Computed values

Crystal	Space group	Functional	Result
Ag6SbF12	#148	HSE06	largest magnitude of the magnetisation integrated over one Ag-centred atomic sphere 0.11 μ_B
CsTiI2Cl	#63	HSE06	largest magnitude of the magnetisation integrated over one Ti-centred atomic sphere 1.48 μ_B
Ti2Se3	#11	HSE06	largest magnitude of the magnetisation integrated over one Ti-centred atomic sphere 0.73 μ_B
Ca2La2CuTi3O12	#123	HSE06	largest magnitude of the magnetisation integrated over one Cu-centred atomic sphere 0.68 μ_B
CaAg(CO3)2	#15	HSE06	largest magnitude of the magnetisation integrated over one Ag-centred atomic sphere 0.46 μ_B
Cs3RbTc2O8	#12	HSE06	largest magnitude of the magnetisation integrated over one Tc-centred atomic sphere 0.42 μ_B
Cu3(TeO3)Cl3	#2	HSE06	largest magnitude of the magnetisation integrated over one Cu-centred atomic sphere 0.73 μ_B
Na2UF6	P321	HSE06	largest magnitude of the magnetisation integrated over one U-centred atomic sphere 1.68 μ_B
C18H24CuN2O12	P-1	HSE06	largest magnitude of the magnetisation integrated over one Cu-centred atomic sphere 0.77 μ_B
CrV2O4	#88	HSE06	largest magnitude of the magnetisation integrated over one Cr-centred atomic sphere 3.11 μ_B; largest magnitude of the magnetisation integrated over one V-centred atomic sphere 1.58 μ_B
BaRuO4Cl	P-1	HSE06	largest magnitude of the magnetisation integrated over one Ru-centred atomic sphere 0.38 μ_B; largest magnitude of the magnetisation integrated over one O-centred atomic sphere 0.15 μ_B
CoAl2Cl8	C2/c	HSE06	largest magnitude of the magnetisation integrated over one Co-centred atomic sphere 2.69 μ_B
SrNiPuO6	C2/c	HSE06	largest magnitude of the magnetisation integrated over one Pu-centred atomic sphere 1.29 μ_B; largest magnitude of the magnetisation integrated over one Ni-centred atomic sphere 0.89 μ_B; largest magnitude of the magnetisation integrated over one O-centred atomic sphere 0.18 μ_B
LiTl2VCl6	#12	HSE06	largest magnitude of the magnetisation integrated over one V-centred atomic sphere 1.74 μ_B
Cu3MgCr4O12	#204	HSE06	largest magnitude of the magnetisation integrated over one Cr-centred atomic sphere 2.27 μ_B
YbCu2Mo3O12	#11	HSE06	largest magnitude of the magnetisation integrated over one Yb-centred atomic sphere 0.98 μ_B; largest magnitude of the magnetisation integrated over one Cu-centred atomic sphere 0.47 μ_B